Simulation summary

According to PBEsol ΔSCF on r2SCAN+rVV10 geometries, a surface Hf atom (bonded to 6 O; 0.8 Å below the adsorbate-free surface's top heavy atom) beside intact adsorbed HCOOH on pristine (001) facet of m-HfO2 (θ = 0.95 nm⁻²) (remark: its lab check passed, but had no case like this; the surface is metastable, as it has a lower form; at best metastable, as a reacted form is lower; a bond of the surface opens; less sure for a transition metal in a compound) has a core-level Hf 4f7/2 binding-energy shift (relative to the substrate's own line) of 0.19 eV.